## distorted form of the adsorbate-free c-TaN(100) surface, surface Ta atom (bonded to 5 N, and to C of the adsorbate; 0.5 Å below the adsorbate-free surface's top heavy atom; one of 2 alike) beside reacted InMe3 (split into CH3In (on Ta) and 2 × CH3 (on Ta)), θ = 0.65 nm⁻²
PBEsol ΔSCF on r2SCAN+rVV10 geometries results
remark: its lab check passed, but had no case like this; the thin slab distorts; the surface is metastable, as it has a lower form; the slab is probably too thin, so it may be 0.4 eV off; other products may be lower
binding energy offset of the tantalum 4f7/2 photoemission peak from the substrate's own peak: -0.27 eV